DFT results

Within r2SCAN, an O atom (bonded to 1 In, 1 Ga and 1 Zn; to 2 In, 1 Ga and 1 Zn without the defect; 2.36 Å from the defect) at an O vacancy (charge +2; the missing O was bonded to 2 In and 1 Zn; nearest metals In at 2.2 Å, Zn at 2.3 Å, In at 2.4 Å, Ga at 3.2 Å and In at 3.5 Å) in low-density amorphous InGaZnO4 (4.75 g/cm³) (remark: such values missed their lab check; a learned potential made the glass; includes a lasting rearrangement of the glass) is found to have an oxygen-17 quadrupolar coupling C_Q of 4.96 MHz and an EFG asymmetry parameter η of 0.52.